Task: estimate the r²SCAN+rVV10 result for the reaction Si-N + H2O → Si-OH + H-N of one molecule with one Si-N bond in Si₄₄N₆₂H₂₆ model of a-SiN:H with 20% hydrogen content (post-reaction configuration for one typical 1.8 Å bond, original first shell of the attacked Si: 4 N, of the leaving N: 3 Si at 113° and 140° to the bond) (remark: the glass is a bond-switching model; the attacked bond doesn't fully break).
Answer: distance of the departing nitrogen atom from the attacked silicon atom 2.02 Å, distance of the molecule's oxygen atom from the attacked silicon atom 1.71 Å, distance between the O of the molecule and the transferred H 3.24 Å and separation between the departing nitrogen and the hydrogen being transferred 1.03 Å